First-principles data

Formula & Method & Remark & Result \\
\hline
Pm-3m FeNi3(100) on P42/nmc Zn3P2(001) & r²SCAN+rVV10 & - & closest atomic contact across the interface 2.15 Å; potential step due to the interface dipole 0.20 eV \\
Fm-3m Ir(100) on P63/m Si3N4(10-10) & r²SCAN+rVV10 & this method failed a lab check: work of separation & W_sep 3.12 J/m2 \\
Pm-3m FeCo(110) on Pnma YScO3(001) & r²SCAN+rVV10 & this method failed a lab check: work of separation & W_sep 1.93 J/m2 \\
Pnma Sn2S3(001) on Cmcm BaCu4S3(011) & r²SCAN+rVV10 with HSE06 band edges & - & E_v(film) - E_v(substrate) -0.56 eV; E_c(film) - E_c(substrate) -0.20 eV \\